First-principles data

## WO$_2$, isolated sheet, two layers, turned 180°, O over a hollow
PBE results
VBM depth below vacuum: 6.28 eV

## Ge$_3$Sn (space group P3m1)
GFN1-xTB (tight binding) results
V/N: 26.1 Å³ per atom

## GaSe, isolated sheet
PBE+D3(BJ) results
formation enthalpy: -0.51 eV per atom

## Pd$_4$BiAs$_2$PBr$_4$ (space group P1), 1 + 1 superlattice
PBE results
formation enthalpy: -0.21 eV per atom

## InScGaAlO$_6$ (space group R3), 1 + 1 superlattice
HSE06 results
calculated band-gap energy: 5.17 eV

## Ti$_4$CN (space group I$\bar{4}$m2)
PET-OMAD-S (machine-learned potential) results
V/N: 12.7 Å³ per atom

## MnFeCo2Pt2Ni2 (space group Pmmm), 1 + 1 superlattice
BLYP results
DOS within ~0.4 eV of E$_F$: 0.974 states/eV per atom
spin polarization P close to the Fermi level: -40.34 %
maximum spin magnetic moment on a single atom: 3.448 Bohr magnetons

## MnBi$_2$Te$_4$, isolated sheet
rSCAN results
VBM depth below vacuum: 5.00 eV